DFT results

DFT-r2SCAN predicts that Co impurity at the hcp Ru (11-21)[1-100] symmetric tilt GB (substituted for Ru, areal solute concentration 2.39 atoms/nm²) has a shortest Co-Ru distance of 2.50 Å, a Bader charge of the Co solute of 0.26 e and an expansion normal to the boundary, relative to the clean one of -0.04 Å.